Calculated properties

Q: What does DFT (LDA) give for dibarium nitride [P-31m]?
A: The TDDFT absorption depth at 30.4 nm is 50.4 nm, the TDDFT absorption depth at 58.4 nm is 8.0 nm, the R(30.4 nm) from TDDFT is 0.72 % and the R(58.4 nm) from TDDFT is 7.3 %.